Calculated properties

r2SCAN run on monoclinic ordered Hf₀.₅Zr₀.₅O₂ [Pc, No. 7], Ga_{Hf}–V_{O}, ordered alloy finished: trap level E_t − E_v (2+/+) = -0.13 eV, trap level E_t − E_v (+/-) = 2.95 eV, trap level E_t − E_v (-/2-) = 4.27 eV, trap level E_t − E_v (2-/3-) = 4.37 eV
r2SCAN run on 4H-silicon carbide, N_{C}–Si_{C} finished: trap level E_t − E_v (+/-) = 2.66 eV
r2SCAN+rVV10 with HSE06 band edges run on GeSeS [P21/c], Cr on Ge's site finished: no. of unpaired e⁻ (charge +1) = 1, no. of unpaired e⁻ (charge 0) = 2, no. of unpaired e⁻ (charge -1) = 3
r2SCAN on a learned potential's paths run on orthorhombic barium indate (Ba₂In₂O₅) [Ima2, No. 46], V_{Ba} migration, ion charge: 2, path: the easiest finished: E_mig = 1.74 eV
r2SCAN+rVV10 run on tetragonal BeCdSn₂As₄ [I4̄2m, No. 121], (110) surface, outermost layer half a layer of As, subsurface BeCdAs₂, from the bulk band edges finished: electron affinity = 4.7 eV
r2SCAN run on monoclinic Cs₃PuO₄(OH)₂·3H₂O [C2/c, No. 15], (111) surface, outermost layer H (out of OH), subsurface O (out of OH), H (out of OH), CsH, H, O (out of OH) and H finished: occupied surface-state energy relative to the VBM = 0.18 eV, E_CBM − E_SS (lowest unoccupied surface state) = 0.18 eV, half the trace of the surface stress tensor (tensile positive) = 0.4 N/m
r2SCAN+rVV10 run on (H3O)2ZrF6 [C2/c], (010) surface, ending in 2 H over 2 F finished: computed surface electronic gap = 7.11 eV
r2SCAN+rVV10 with HSE06 band edges run on orthorhombic rubidium cadmium chloride (RbCdCl₃) [Pnma, No. 62], Cd_{Rb}, growth conditions most conducive to defect formation finished: formation energy with the Fermi level at midgap = 0.07 eV
r2SCAN+rVV10 run on tetragonal cesium hydrosulfide (CsSH) [I4/m, No. 87], (211) surface, outermost layer H, subsurface Cs₂S₂, H and H finished: outward displacement of the outermost H atoms relative to the slab centre = 0.60 Å
r2SCAN+rVV10 run on CaGe3Se4 [Pm] finished: shortest Ge–Se bond length = 2.58 Å, shortest Ca–Se bond length = 2.88 Å
HSE06 run on rhombohedral CdIn₄As₄Se [R3m, No. 160], C_{As}, on the 3a site, fractional coordinates 0, 0, 0.25 finished: trap level E_t − E_v (0/-) = 0.04 eV, trap depth E_c − E_t (0/-) = 0.39 eV
r2SCAN+rVV10 with HSE06 band edges run on orthorhombic tungsten dichloride dioxide (WO₂Cl₂) [Pmc2₁, No. 26], Clᵢ, host decomposition products as atomic reservoirs (remark: further charges may be stable) finished: formation energy with the Fermi level at midgap = 1.62 eV